formula; symmetry; case; functional; remark; result
AgAu₄(110) slab; C2/m, monoclinic; 3.4 Å thick film; HSE06 hybrid DFT; doubtful; average DOS within approximately ±0.2 eV of the Fermi level 0.308 states/eV per atom
CsIrO₄Rb₂; I4̄m2, tetragonal; neutral O-site vacancy, 32-atom supercell, elemental reference states; HSE06 hybrid DFT; doubtful: it includes the strain energy of another functional's geometry; defect formation enthalpy ΔHf 1.43 eV
Ti6CuGa2; P-62m; -; GGA-PBEsol; -; average DOS within approximately ±0.4 eV of the Fermi level 1.151 states/eV per atom
Ag₇Cu₃(010) slab; Amm2, orthorhombic; 7.9 Å thick film; BEEF-vdW; -; WF 4.45 eV